Q: What does GGA-PBEsol give for CaMnO2 in Pmmn (at 2 GPa)?
A: The net magnetization is 1.25 μB/atom.

Q: What does optB88-vdW give for intermetallic Fe4NiGa2 in R-3m, rhombohedral ((0001) in-plane biaxial strain of -1.5%)?
A: The net magnetization is 1.17 μB/atom.